Computed values

Crystal & Symmetry & System & Theory & Remark & Result \\
\hline
Ba$_{3}$Ti$_{2}$SnO$_{9}$ & Cmm2, no. 35 & uniaxial strain ∥ [010]: -1.2% & rigid-ion Morse (force field) & doubtful & ΔE vs. the undeformed cell 1.469 meV atom⁻¹; uniaxial stress (+ tensile, − compressive) -3.013 GPa \\
LuTlPI & R3m, no. 160 & (0001)-plane biaxial strain: -2.4% & DFT (PBEsol) & - & computed band gap 1.68 eV \\
CaZnO2 & R-3m & R-3m order with 38% unlike pairs & r2SCAN meta-GGA & - & energy relative to the R-3m ordering with 25% unlike pairs -4.950 meV atom⁻¹ \\
ZnSiSb$_{2}$ & P3m1, no. 156 & - & DFT (PBE) & - & density of states within about 0.2 eV of the Fermi energy 0.308 states/eV per atom \\
YScAl$_{2}$N$_{4}$ & Pmm2, no. 25 & (100)-plane biaxial strain: -1.5% & DFT (PBE) & - & hole conductivity effective mass (directional harmonic mean) 0.471 m_0; ΔE vs. the undeformed cell 7.463 meV atom⁻¹; direction-averaged in-plane stress σ$_{ip}$ (positive for tension) -7.277 GPa \\
AuSbS$_{2}$ & C2/m, no. 12 & under 1.5 GPa pressure & DFT (PBE) & - & a 6.957 Å; lattice constant b 3.872 Å; length of lattice vector c 7.368 Å; density ρ 7.449 g/cm3; mean nearest-neighbour (NN) spacing 2.634 Å; shortest center-to-vertex distance in the Au coordination polyhedron 2.585 Å \\
hcp Ag & P63/mmc & - & DFT-LDA & - & lowest zone-center optical phonon frequency (negative if imaginary) 74.57 cm-1 \\
La$_{2}$Ag$_{4}$TlCd & P4/mmm, no. 123 & - & DFT (PBE) & - & density of states within about 0.2 eV of the Fermi energy 0.717 states/eV per atom \\